{"compound": "aluminum", "space_group": "No. 225", "system": "cleavage along a (111) plane doped with Zn at Al sites, 3.63 Zn per nm² or 1 per 4 primitive cells of the plane, neutral cell, cut between atomic planes 2.30 Å apart", "method": "r2SCAN+rVV10 on r2SCAN geometries", "remark": "not checked against measurements", "change in unrelaxed cleavage energy per Zn atom with respect to the pristine crystal [eV]": -0.07, "critical stress σc for rigid cleavage, estimated at the r²SCAN peak-stress opening [GPa]": 13.7, "relative change in cohesive strength vs. the pure crystal (estimated at the r2SCAN peak-stress separation) [%]": -2.1}
{"compound": "silicon", "space_group": "No. 227", "system": "cleavage along a (111) plane doped with Zn at Si sites, 1.95 Zn per nm² or 1 per 4 primitive cells of the plane, neutral cell, cut between atomic planes 2.36 Å apart", "method": "r²SCAN", "remark": "not checked against measurements", "change in unrelaxed cleavage energy per Zn atom with respect to the pristine crystal [eV]": -1.09, "theoretical cohesive strength for rigid-block separation [GPa]": 20.4, "relative change in peak traction with respect to the pure crystal [%]": -8.2}